a slab model of the antipolar orthorhombic Pbca HfO₂ (100) surface (free-standing, 6 cation layers) (reference cell for hkl: 10.0 × 5.2 × 5.0 Å, adsorbate loading per face: 1 HCl per 26 Å²) was studied in r2SCAN+rVV10 (remark: not checked against measurements), where its surface energy (mean of both faces, relative to the crystal and free HCl at 0 K) equals 1.00 J/m², its energy relative to the bulk monoclinic (P21/c) phase and free HCl at 0 K equals 296.7 meV per cation, its energy of the crystal that it was cut from relative to the bulk monoclinic (P21/c) phase equals 24.0 meV per cation and its energy change from the bare film (per HCl taken up, negative if favorable) equals -2.254 eV.